amorphous oxide with a metal composition of In:Ga:Zn = 1:4:1, O atom (neighbours Ga at 1.95 Å (which has 4 O), Ga at 2.02 Å (5 O), Zn at 2.03 Å (4 O), Ga at 2.09 Å (5 O); 2.08 Å from the defect) at an O vacancy holding one H (charge -1; as H on metal; the missing O was bonded to 1 In, 1 Ga and 2 Zn; nearest metals Zn at 1.9 Å, Zn at 2.0 Å, Ga at 2.2 Å, In at 2.2 Å and Ga at 3.4 Å) / LAK ΔSCF on r²SCAN geometries (remark: not checked against measurements; a learned potential made the glass; metals trap two of the electrons, and in HSE06 such forms are almost never as stable as charge +1; includes a lasting rearrangement of the glass; without the cell's charged background, about 0.2 eV higher per unit of positive charge) / O 1s chemical shift in binding energy, referenced to the average of all O sites in the defect-free film: 0.93 eV
α-cristobalite SiO2(101) with 4.9 Q³ silanols/nm², O atom (in ClOV; bonded to V; accepting an H bond from O) of the adsorbed product of the step O-VOCl2* + H → O-VOCl* + HCl (earlier: VOCl3 binds at O-H and loses Cl as HCl), adsorption density 0.61 nm⁻² / HSE06 ΔSCF on r²SCAN+rVV10 geometries (remark: not checked against measurements; the product may have lower forms) / O 1s core-level shift (CLS) from the line of O bound to V in gas-phase VOCl3: -1.77 eV
amorphous HfO2/amorphous In3GaZn2O8 heterostructure, O atom (bonded to 2 Hf at 2.00 to 2.06 Å and 1 Zn at 2.01 Å; 1.0 Å from the defect's centre; 0.9 Å into the amorphous HfO2 from the interface) at an O vacancy (charge +2; 0.1 Å into the amorphous HfO2 from the interface) in a stack / r²SCAN ΔSCF on HSE06 geometries (remark: atoms' shifts narrowly missed their lab check; one small model of the interface; includes a wider rearrangement of the stack; atoms move off their sites) / defect-induced shift in the O 1s binding energy of the same atom: 0.88 eV
amorphous SiO2/amorphous InGaZnO4 heterostructure, O atom (bonded to 2 O at 1.40 to 1.41 Å with an angle of 107°; bonded to the added O; 6.2 Å into the amorphous InGaZnO4 from the other interface) at interstitial O (charge +2; 6.2 Å into the amorphous InGaZnO4 from the interface) in a stack / r²SCAN ΔSCF on HSE06 geometries (remark: atoms' shifts narrowly missed their lab check; one small model of the interface; includes a wider rearrangement of the stack; an unsure alignment; atoms move off their sites) / O 1s CLS vs. mean BE inside defect-free a-InGaZnO4: 4.92 eV
amorphous Al2O3/amorphous In3GaZn2O8 heterostructure, O atom (bonded to 1 W at 1.77 Å and 1 Zn at 2.22 Å with an angle of 101°; bonded to the added W; 6.4 Å into the amorphous In3GaZn2O8 from the other interface) at W on In's site with added H (charge +4; 7.1 Å into the amorphous In3GaZn2O8 from the interface) in a stack / HSE06 ΔSCF (remark: atoms' shifts narrowly missed their lab check; one small model of the interface; includes a wider rearrangement of the stack) / O 1s CLS vs. mean BE inside defect-free a-In3GaZn2O8: 1.48 eV
amorphous oxide with a metal composition of In:Ga:Zn = 1:2:1, hydroxyl's O at interstitial H (charge +1) / r²SCAN ΔSCF (remark: a learned potential made the glass; without the cell's charged background, about 0.2 eV higher per unit of positive charge; some sites include a lasting rearrangement of the glass) / O 1s XPS binding-energy shift from the element's mean in the defect-free film (32-site average): 1.49 eV / O 1s BE shift vs. the defect-free film's O mean (lowest of 32 sites): 0.75 eV / O 1s BE shift vs. the defect-free film's O mean (highest of 32 sites): 2.34 eV / average O 1s binding energy shift of the 8 O atoms coordinated by 2 Ga, with respect to the O average in the defect-free film: 1.79 eV / average O 1s binding energy of the 5 sites bonded to 1 Ga and 1 Zn minus the average for O in the defect-free film: 1.44 eV / average O 1s binding energy of the 3 sites bonded to 2 In and 1 Zn minus the average for O in the defect-free film: 1.33 eV
amorphous InGaZnO4, O atom (neighbours Ga at 1.86 Å (which has 5 O), Ga at 2.01 Å (5 O), In at 2.11 Å (5 O); H at 2.21 Å; 2.21 Å from the defect) at an O vacancy with one H 2.6 Å away (charge -1; as H on metal; the missing O was bonded to 1 In, 1 Ga and 1 Zn; the metals nearest to the vacant site are In at 1.5 Å, Ga at 1.6 Å, Ga at 2.6 Å, Ga at 3.5 Å and Ga at 3.6 Å) / r²SCAN ΔSCF (remark: not checked against measurements; a learned potential made the glass; the structure isn't a minimum in HSE06; metals trap two of the electrons, and in HSE06 such forms are almost never as stable as charge +1; without the cell's charged background, about 0.2 eV higher per unit of positive charge) / O 1s chemical shift in binding energy, referenced to the average of all O sites in the defect-free film: -0.91 eV
baddeleyite-type HfO2, In–Nb complex (InHf–NbHf), charge 0, atom: O with 1 Nb at 1.88 Å, 1 Hf at 2.13 Å and 1 In at 2.31 Å, 1.9 Å from the defect / PBEsol ΔSCF on r²SCAN geometries (remark: such values missed their lab check) / O 1s core-level shift relative to the same site in the perfect crystal: 0.23 eV / O 1s XPS chemical shift vs. the mean of all oxygen sites in the defect-free crystal: -0.01 eV